Calculated properties

DFT-r2SCAN gives Si: silicon with 1 Ge and 1 P added, and 3 Si removed, in charge state −2, structure 29c8d9 an energy referenced to the starting point of -0.97 eV.